[PBEsol] SnGeN2 [Ima2, orthorhombic], ε_biax = -2.25% in the (001) plane, all other strains zero: hole mass (harmonic mean over directions) = 0.527 m_e, energy relative to the unstrained cell = 12.81 meV/atom, mean in-plane stress, positive in tension = -6.713 GPa
[PBE+D3(BJ)] W3ReSe8 [P-6m2, hexagonal], under uniaxial strain of +1.6% in the [11-20] direction, other dimensions fixed: magnetic moment = 0.05 μB/atom
[PBEsol] Ga2CS [R3m] (remark: doubtful): density = 4.803 g/cm³, mean distance to the nearest neighbour = 2.061 Å, lattice constant a = 3.468 Å, mean distance from the Ga site to its first shell of neighbours = 2.010 Å
[r2SCAN] β-cobalt monoaluminide: volume = 11.2 Å³/atom
[AM05] TaNbCo4 [F-43m, cubic], FM ordering (remark: doubtful): magnetic moment = 0.15 μB/atom
[PET-MAD-S 1.6 (machine-learned potential)] Hf2AuCuSi4 [P-4m2, tetragonal]: lowest optical phonon at the zone centre (negative if imaginary) = 86.60 cm⁻¹
[r2SCAN] HfVO4 [P21]: largest spin moment on one atom = 1.015 μB
[PBEsol] FeCoPt2 [R3m]: volume = 13.3 Å³/atom